Compound, Symmetry, Case, Functional, Remark, Result
4H-silicon carbide, "P6₃mc, #186", "Fe replacing Si, 4H polytype, charge -2, spin 2, on the hexagonal site of Si, about Cs symmetry", r2SCAN on HSE06 geometries, sensitive to the k-mesh, total net spin on carbon atoms 0.45 electrons; total net spin on iron atoms 3.33 electrons; total net spin on silicon atoms 0.22 electrons
carbon, "Fd3̄m, #227", "defect pair of substitutional N and an interstitial H atom, charge +1, spin 1/2, about C3v symmetry", DFT-HSE06, -, total net spin on carbon atoms 0.64 electrons; total net spin on hydrogen atoms 0.13 electrons; total net spin on nitrogen atoms 0.23 electrons